Mg3CdS4 (P-43m)
functional: hybrid DFT (HSE06)
formation energy per atom: -1.37 eV atom⁻¹

zinc-blende CaSe
functional: at 0 K, r²SCAN
largest component of the clamped Pockels tensor: 3.05 pm/V
maximum clamped n³r/ε (ε along the applied field): 3.54 pm/V
clamped Pockels figure of merit n³r maximised over direction: 21.2 pm/V

Y₉AlGe₃S₂₁ (R3)
functional: r²SCAN, for one domain at 0 K
absolute c-axis piezoelectric strain coefficient d_33: 55.1 pC/N

ZnBeO₂ (I4̄2d)
functional: full matrix elements in PBEsol, on HSE06's bands
μ_n computed using full matrix elements: 190 cm2/V·s

V2SnC MAX phase (P63/mmc)
functional: DFT (r2SCAN)
magnetic moment: 0.00 μB/atom

(101̄3) BaMg₅As₄ surface (P3̄m1)
functional: r²SCAN+rVV10
γ_surf: 0.77 J m⁻²

Y₈C₃O (R3̄m)
functional: optB86b-vdW
volume: 21.7 Å³ per atom

K4ReO5 (I4), (100) surface
functional: DFT (r2SCAN)
γ_surf: 0.41 J m⁻²

NaGdPd₂F₈ (I422)
functional: DFT (r2SCAN)
bulk modulus: 72 GPa

chalcopyrite MgSiAs₂
functional: DFT (r2SCAN)
bulk modulus: 66 GPa

Y₃P₂Se (C2/m)
functional: DFT (r2SCAN)
bulk modulus: 88 GPa

Zr₂Ta₂C₃ (C2/m)
functional: DFT (r2SCAN)
resistivity ρ at 300 K: 19.8 micro-ohm cm